Calculations on LaNi2GeSb [P4/nmm, no. 129] with RPBE (remark: +1.02 eV on another face) yield an adsorption energy of H less that of CO by RPBE of 1.25 eV.

Calculations on MgNiIn4 [Cmcm, no. 63] (slab: large) with RPBE (remark: +1.23 eV on another face) yield an adsorption energy of H less that of CO by RPBE of 0.85 eV.